{"compound": "low-density a-InGaZnO4 (ρ = 4.75 g/cm³)", "system": "O atom (bonded to 2 In and 1 Zn at 1.82 to 2.12 Å), defect-free, melt-quenched sample 7", "method": "LAK on r²SCAN geometries", "remark": "such values missed their lab check; a learned potential made the glass; the sign means little, as η is near 1", "¹⁷O quadrupolar coupling constant C_Q [MHz]": -2.63}